Calculated properties

PBEsol on r2SCAN geometries run on Si2 W1 (I4/mmm), substitutional Be impurity at the Si site (Be_Si), element-rich limits at μi = μi(pure element) or where a vacancy formation energy reaches zero, other compounds neglected (remark: not checked against measurements; may not be converged with the cell's size) finished: solution energy of Be under W-rich conditions, relative to bulk Be = -0.26 eV, solution energy of Be under Si-rich conditions, relative to bulk Be = 0.41 eV
PBEsol on r2SCAN geometries run on Nb1 Si2 (P6_222), Cd in an interstitial position (Cd_i) (remark: not checked against measurements; it pushes an atom of Si off its site) finished: Cd defect formation energy (reference: elemental bulk Cd) = 5.34 eV
PBEsol on r2SCAN geometries run on RuAl (Pm-3m), Cd on Al's site, rich limits set by the pure elements or spontaneous vacancies, ignoring other compounds (remark: not checked against measurements) finished: solution energy of Cd under Ru-rich conditions, relative to bulk Cd = 1.65 eV, solution energy of Cd under Al-rich conditions, relative to bulk Cd = 2.91 eV
r2SCAN on r2SCAN+rVV10 geometries run on amorphous Ga2O3 network, one triplet O2 molecule, lowest-energy interstitial site of one cell, centre 2.37 Å from the nearest pristine host atom, shortest nonbonded contact O···O 2.39 Å (remark: not checked against measurements; a learned potential made the glass; the search can miss sites where the gas takes an electron or reacts) finished: solution energy E_sol (gas-phase reference, negative = bound) = 0.89 eV
PBEsol on r2SCAN geometries run on added Bi atom in a-Ta50Si20N30, relaxed from the largest voids, site-averaged (remark: not checked against measurements; a learned potential made the glass; an estimate, as the glass settled further at some sites) finished: solution energy with respect to elemental bulk Bi = 2.00 eV
PBEsol on r2SCAN geometries run on B2 Zr1 (P6/mmm), Re in an interstitial position (Re_i) (remark: not checked against measurements; may not be converged with the cell's size; it pushes an atom of B off its site) finished: Re defect formation energy (reference: elemental bulk Re) = 11.17 eV
DFT-r2SCAN run on Ni2Si (Pnma), interstitial B, most stable site, B next to 5 Ni and 3 Si, B taken from B2H6 with release of H2 (remark: not checked against measurements) finished: heat of solution without zero-point correction = 2.27 eV, heat of solution with zero-point correction = 1.95 eV
RPBE on r2SCAN geometries run on added La atom in a-Ru72B28, relaxed from the largest voids, site-averaged (remark: not checked against measurements; a learned potential made the glass) finished: solution energy with respect to elemental bulk La = 0.64 eV
PBEsol on r2SCAN geometries run on added Ni atom in a-As2Se3, q = +2 e, Fermi level in mid-gap, arithmetic mean over the global-minimum sites of the cells (remark: not checked against measurements; a learned potential made the glass; the guest binds to a flaw of the glass in some cells) finished: solution energy with respect to elemental bulk Ni = 0.64 eV, solution energy (atomic Ni reference) = -4.82 eV
DFT-r2SCAN run on Al1 Mo3 (Pm-3n), B in an interstitial position (B_i), lowest-energy site, B coordinated by 5 Mo and 2 Al, referenced to α-rhombohedral B (remark: not checked against measurements) finished: heat of solution without zero-point correction = 2.49 eV
PBEsol on r2SCAN geometries run on an extra Sc atom in organosilicate glass (SiCOH) with two methyl groups to three Si, charge 0, mean over cells' lowest sites (remark: not checked against measurements; the glass is a bond-switching model) finished: solution energy with respect to elemental bulk Sc = 1.20 eV, solution energy (atomic Sc reference) = -3.34 eV
DFT-r2SCAN run on TaSi2 (P6222), In on Ta's site, rich limits set by the pure elements or spontaneous vacancies, ignoring other compounds (remark: not checked against measurements) finished: solution energy of In under Ta-rich conditions, relative to bulk In = 5.10 eV, solution energy of In under Si-rich conditions, relative to bulk In = 3.72 eV
RPBE on r2SCAN geometries run on Mo1 N1 (Pnma), substitutional Ir impurity at the Mo site (Ir_Mo) (remark: not checked against measurements; the perfect host can distort, which makes this less sure) finished: solution energy of Ir relative to bulk Ir and bulk Mo = 3.19 eV
DFT-r2SCAN run on Al1 N1 Ti2 (P6_3/mmc), substitutional vanadium impurity at the Al site (remark: not checked against measurements) finished: solution energy of V relative to bulk V and bulk Al = 1.19 eV
PBEsol on r2SCAN geometries run on Al2 Au1 (Fm-3m), substitutional Ti impurity at the Al site (Ti_Al), element-rich limits at μi = μi(pure element) or where a vacancy formation energy reaches zero, other compounds neglected (remark: not checked against measurements) finished: solution energy of Ti under Au-rich conditions, relative to bulk Ti = -0.10 eV, solution energy of Ti under Al-rich conditions, relative to bulk Ti = 0.58 eV
optB86b-vdW on r2SCAN geometries run on C1 Mo2 (Pbcn), substitutional Ge impurity at the Mo site (Ge_Mo) (remark: not checked against measurements) finished: solution energy of Ge relative to bulk Ge and bulk Mo = 2.81 eV
r2SCAN+rVV10 run on amorphous GeSe2 network, one Xe atom, guest in the most stable position of one cell, its centre 3.56 Å from the nearest atom of the empty glass, nearest guest–host pair Xe–Se at 3.78 Å (remark: not checked against measurements; a learned potential made the glass) finished: solution energy E_sol (gas-phase reference, negative = bound) = -0.27 eV, change in zero-point energy on dissolution = 0.01 eV
DFT-r2SCAN run on Ru1 Si1 (Pm-3m), substitutional Pt impurity at the Ru site (Pt_Ru), element-rich limits at μi = μi(pure element) or where a vacancy formation energy reaches zero, other compounds neglected (remark: not checked against measurements; may not be converged with the cell's size) finished: solution energy of Pt under Ru-rich conditions, relative to bulk Pt = 0.46 eV, solution energy of Pt under Si-rich conditions, relative to bulk Pt = 0.19 eV
PBEsol on r2SCAN geometries run on ZrC (Fm-3m), interstitial Ag (remark: not checked against measurements; it pushes an atom of C off its site) finished: Ag defect formation energy (reference: elemental bulk Ag) = 6.90 eV
DFT-r2SCAN run on Al3 Ti1 (I4/mmm), substitutional Re impurity at the Ti site (Re_Ti) (remark: not checked against measurements) finished: solution energy of Re relative to bulk Re and bulk Ti = 0.46 eV
RPBE on r2SCAN geometries run on an extra Sn atom in amorphous Ta40W35Si25, relaxed from the largest voids, mean over sites (remark: not checked against measurements; a learned potential made the glass; an estimate, as the glass settled further at some sites) finished: solution energy with respect to elemental bulk Sn = 1.93 eV
PBEsol on r2SCAN geometries run on N1 W1 (Pm-3m), substitutional Ir impurity at the W site (Ir_W), element-rich limits at μi = μi(pure element) or where a vacancy formation energy reaches zero, other compounds neglected (remark: not checked against measurements) finished: solution energy of Ir under W-rich conditions, relative to bulk Ir = 2.22 eV, solution energy of Ir under N-rich conditions, relative to bulk Ir = 1.12 eV
r2SCAN on r2SCAN+rVV10 geometries run on amorphous ZrSiO4 network, one H2O molecule, guest in the most stable position of one cell, its centre 2.42 Å from the nearest atom of the empty glass, nearest guest–host pair H–O at 1.60 Å (remark: not checked against measurements; a learned potential made the glass; bonds of the glass change; for the intact gas, which may also react with the glass) finished: solution energy E_sol (gas-phase reference, negative = bound) = -1.06 eV
PBEsol on r2SCAN geometries run on an extra Ir atom in amorphous Ta3N5, charge +2, Fermi level at mid-gap, mean over cells' lowest sites (remark: not checked against measurements; a learned potential made the glass; charge or spin leaves the guest in some cells) finished: solution energy with respect to elemental bulk Ir = -0.06 eV, solution energy (atomic Ir reference) = -8.44 eV
PBE0-D3(BJ) on r2SCAN+rVV10 geometries run on organosilicate glass (SiCOH) with one methyl group to each Si (modelled as Si22C22O33H66), one NO molecule, at one cell's lowest site, centred 2.36 Å from the nearest atom of the undisturbed glass, closest contact O to H 2.67 Å (remark: not checked against measurements; the glass is a bond-switching model; the search can miss sites where the gas takes an electron or reacts) finished: solution energy E_sol (gas-phase reference, negative = bound) = -0.23 eV
RPBE on r2SCAN geometries run on V2AlC (P63/mmc), Fe on V's site (remark: not checked against measurements) finished: solution energy of Fe relative to bulk Fe and bulk V = 1.35 eV
DD-PBE0 on r2SCAN geometries run on sp²-bonded amorphous BN with a single Ag interstitial, q = +1 e, Fermi level in mid-gap, arithmetic mean over the global-minimum sites of the cells (remark: not checked against measurements; the glass is a bond-switching model; the glass settled further in some cells) finished: solution energy (atomic Ag reference) = -1.55 eV
DD-PBE0 on r2SCAN geometries run on an extra Ag atom in borosilicate glass with four B to 15 Si, charge -1, Fermi level at mid-gap, mean over cells' lowest sites (remark: not checked against measurements; the glass is a bond-switching model) finished: solution energy (atomic Ag reference) = 3.38 eV
RPBE on r2SCAN geometries run on Si2 Zr1 (Cmcm), substitutional Ni impurity at the Zr site (Ni_Zr) (remark: not checked against measurements) finished: solution energy of Ni relative to bulk Ni and bulk Zr = 2.61 eV
DFT-r2SCAN run on C1 Mo1 (P-6m2), substitutional Y impurity at the Mo site (Y_Mo), element-rich limits at μi = μi(pure element) or where a vacancy formation energy reaches zero, other compounds neglected (remark: not checked against measurements) finished: solution energy of Y under Mo-rich conditions, relative to bulk Y = 3.40 eV, solution energy of Y under C-rich conditions, relative to bulk Y = 2.97 eV
RPBE on rescaled r2SCAN geometries run on N1 Ta1 (P-62m), Ar in an interstitial position (Ar_i), lowest-energy site, Ar coordinated by 4 Ta and 6 N, relative to Ar gas (remark: not checked against measurements; the small cell strains the interstitial, raising its energy) finished: heat of solution without zero-point correction = 13.31 eV, solution energy including r2SCAN zero-point energy = 13.38 eV
RPBE on r2SCAN geometries run on N3 Ta4 (I4/mmm), substitutional Re impurity at the Ta site (Re_Ta), defect rock-salt structure with ordered vacancies, lowest of the crystallographically distinct sites (remark: not checked against measurements) finished: solution energy of Re relative to bulk Re and bulk Ta = 2.18 eV